{"formula": "intermetallic Sr3Pd", "sg": "Cmcm", "case": "hafnium incorporated on the strontium sublattice (Hf(Sr)) (14-fold site), 1 in 18", "xc": "PBEsol", "substitutional energy [eV]": 1.88}
{"formula": "cobalt silicide (Co3Si)", "sg": "P63/mmc", "case": "titanium incorporated on the silicon sublattice (Ti(Si)), 1 in 6", "xc": "PET-OMat-S (machine-learned potential)", "substitutional energy [eV]": 0.18}
{"formula": "titanium iridium germanide (Ti2IrGe2)", "sg": "C2/m", "case": "antimony incorporated on the germanium sublattice (Sb(Ge)) (4-fold site), 1 in 12", "xc": "HSE06", "substitutional energy [eV]": 1.10}
{"formula": "WTi2SiC4", "sg": "Pm", "case": "phosphorus incorporated on the carbon sublattice (P(C)) (next to 1 Si, 2 Ti and 1 W), 1 in 16", "xc": "HSE06", "substitutional energy [eV]": 0.05}
{"formula": "dicobalt boride", "sg": "I4/mcm", "case": "antimony incorporated on the cobalt sublattice (Sb(Co)), 1 in 16", "xc": "PBEsol", "substitutional energy [eV]": 2.39}
{"formula": "Ag2Al2STe3", "sg": "C2", "case": "arsenic incorporated on the sulfur sublattice (As(S)), 1 in 4", "xc": "r2SCAN+D3(BJ)", "substitutional energy [eV]": 2.07}
{"formula": "ordered CdS0.75Se0.25", "sg": "P-4m2", "case": "bismuth incorporated on the cadmium sublattice (Bi(Cd)) (next to 2 S and 2 Se), 1 in 16", "xc": "vdW-DF-C09", "substitutional energy [eV]": 2.09}
{"formula": "ditungsten boride", "sg": "I4/mcm", "case": "iridium incorporated on the tungsten sublattice (Ir(W)), 1 in 16", "xc": "MACE-MPA-0 (machine-learned potential)", "substitutional energy [eV]": 0.18}
{"formula": "calcium cobalt nickel nitride (Ca2CoNiN2)", "sg": "Pmmm", "case": "iridium incorporated on the cobalt sublattice (Ir(Co)), 1 in 4", "xc": "LDA", "remark": "doubtful: it includes the strain energy of another functional's geometry", "substitutional energy [eV]": 0.39}
{"formula": "Ta2TiSiC4", "sg": "P3m1", "case": "W substituting for Ta (site 1 of 2), 1 in 8", "xc": "r2SCAN", "substitutional energy [eV]": 1.32}
{"formula": "PtPS", "sg": "P213", "case": "Br substituting for S, 1 in 16", "xc": "LDA", "remark": "doubtful: it includes the strain energy of another functional's geometry", "substitutional energy [eV]": 1.46}
{"formula": "MoAl5", "sg": "R-3c", "case": "Ga substituting for Al (next to 9 Al and 3 Mo), 1 in 40", "xc": "OFR2", "remark": "doubtful: it includes the strain energy of another functional's geometry", "substitutional energy [eV]": 0.34}
{"formula": "titanium tantalum indium carbide (Ti3TaIn2C2)", "sg": "P3m1", "case": "zirconium incorporated on the tantalum sublattice (Zr(Ta)), 1 in 4", "xc": "HSE06", "remark": "doubtful: it includes the strain energy of another functional's geometry", "substitutional energy [eV]": -0.20}
{"formula": "intermetallic LaYPd4Al2", "sg": "P-6m2", "case": "gallium incorporated on the aluminum sublattice (Ga(Al)), 1 in 8", "xc": "r2SCAN", "substitutional energy [eV]": 0.15}
{"formula": "A15 V3Pt", "sg": "Pm-3n", "case": "Ta substituting for V, 1 in 24", "xc": "HSE06", "remark": "doubtful: it includes the strain energy of another functional's geometry", "substitutional energy [eV]": 0.15}
{"formula": "WMo3S2Se6", "sg": "Pmm2", "case": "iron incorporated on the molybdenum sublattice (Fe(Mo)) (site 2 of 3), 1 in 6", "xc": "r2SCAN+rVV10", "substitutional energy [eV]": 2.86}